Computed values

NiCu4 (space group R-3m) by MEAM (force field) => lowest optical phonon frequency at Γ (imaginary shown as negative) 68.52 cm⁻¹
WMoO6 (space group Imma) by PET-OMAD-S (machine-learned potential) => lowest optical phonon frequency at Γ (imaginary shown as negative) -234.3 cm⁻¹
InGaN2 (space group Pmc21) by PET-MAD-S 1.6 (machine-learned potential) => lowest optical phonon frequency at Γ (imaginary shown as negative) 92.64 cm⁻¹
Zn8S3Se3Te2 (space group P3m1) by PET-OMat-S (machine-learned potential) => lowest optical phonon frequency at Γ (imaginary shown as negative) 21.82 cm⁻¹
alpha-nickel(II) sulfide (space group P6_3/mmc) by RPBE => lowest optical phonon frequency at Γ (imaginary shown as negative) 84.94 cm⁻¹
ZrRuC (space group P-62m) by BLYP => lowest optical phonon frequency at Γ (imaginary shown as negative) 107.5 cm⁻¹
HfTi3O8 (space group C2/m) by SevenNet-l3i5 (machine-learned potential) => lowest optical phonon frequency at Γ (imaginary shown as negative) -166.8 cm⁻¹
PtCu2 (space group I4/mmm) by PBE => lowest optical phonon frequency at Γ (imaginary shown as negative) 136.3 cm⁻¹
TiSnSe4 (space group P3m1), uniaxial strain ε = +2.25% along [0001] by r²SCAN+rVV10 => lowest optical phonon frequency at Γ (imaginary shown as negative) 16.92 cm⁻¹
LuAgS2 (space group I4_1/amd), (100)-plane biaxial strain: +0.8% by PBEsol => lowest optical phonon frequency at Γ (imaginary shown as negative) -40.93 cm⁻¹
SnTeO4 (space group Cmmm) by MACE-MPA-0+D3(BJ) (machine-learned potential) => lowest optical phonon frequency at Γ (imaginary shown as negative) -113.2 cm⁻¹
Hf2Ag (space group I4/mmm), +3% biaxial (001) strain at constant perpendicular cell length by PBEsol => lowest optical phonon frequency at Γ (imaginary shown as negative) 97.92 cm⁻¹
BaZn4Si3 (space group P4/mmm) by SevenNet-l3i5 (machine-learned potential) => lowest optical phonon frequency at Γ (imaginary shown as negative) 54.07 cm⁻¹
MnFe2Co (space group Immm) by MACE-MPA-0 (machine-learned potential) => lowest optical phonon frequency at Γ (imaginary shown as negative) 132.4 cm⁻¹
phosphorus (P) (space group Cmce), (010)-plane biaxial strain: +1% by LDA => lowest optical phonon frequency at Γ (imaginary shown as negative) 91.97 cm⁻¹
RhSn (space group P6_3/mmc) by PET-OMat-S (machine-learned potential) => lowest optical phonon frequency at Γ (imaginary shown as negative) 135.9 cm⁻¹
HfTi5N6 (space group P-31m) by MACE-MPA-0 (machine-learned potential) => lowest optical phonon frequency at Γ (imaginary shown as negative) 128.0 cm⁻¹
ZnHgSeTe (space group R3m) by r2SCAN => lowest optical phonon frequency at Γ (imaginary shown as negative) 28.28 cm⁻¹
YScGa2N4 (space group R-3m) by PBEsol => lowest optical phonon frequency at Γ (imaginary shown as negative) 85.39 cm⁻¹
BiSbSeTe2 (space group C2/m) by PET-OMAD-S+D3(BJ) (machine-learned potential) => lowest optical phonon frequency at Γ (imaginary shown as negative) 40.02 cm⁻¹
Pd6MoSi6 (space group P6/mmm) by PET-OMat-S (machine-learned potential) => lowest optical phonon frequency at Γ (imaginary shown as negative) -106.3 cm⁻¹
2H-tantalum disulfide, external pressure of 6 GPa by PBE+D3(BJ) => lowest optical phonon frequency at Γ (imaginary shown as negative) 25.82 cm⁻¹
WSSe, nanosheet, +2.4% equibiaxial in-plane strain by Stillinger-Weber (force field) => lowest optical phonon frequency at Γ (imaginary shown as negative) 200.7 cm⁻¹
TiTaRu2 (space group P4/mmm) by PBEsol => lowest optical phonon frequency at Γ (imaginary shown as negative) 127.2 cm⁻¹